Computed values

Crystal	Case	Theory	Remark	Initial-state Ge 2p binding-energy shift caused by the defect (one atom 3.4 Å from the defect's centre) [eV]	Initial-state Ge 2p binding-energy shift caused by the defect (one atom 3.8 Å from the defect's centre) [eV]	Initial-state O 1s binding-energy shift caused by the defect (mean over 2 atoms 3.9 Å from the defect's centre) [eV]	Initial-state Ge 2p binding-energy shift caused by the defect (mean over 2 atoms 3.9 Å from the defect's centre) [eV]	Initial-state Ge 2p binding-energy shift caused by the defect (mean over 2 atoms 4.1 Å from the defect's centre) [eV]	Initial-state O 1s binding-energy shift caused by the defect (one atom 4.2 Å from the defect's centre) [eV]
Ge(001) with an overlayer of GeO₂	Ge dangling bond (backed by two Ge and one O) (charge 0; spin moment 1 μB; 0.8 Å into the Ge from the interface; nearest its centre are Ge at 0.0 Å, O at 1.8 Å and Ge at 2.5 Å) in a stack	PBEsol on HSE06 geometries	atoms' shifts narrowly missed their lab check; one small model of the interface	0.05	0.07	0.05	0.00	-0.01	0.00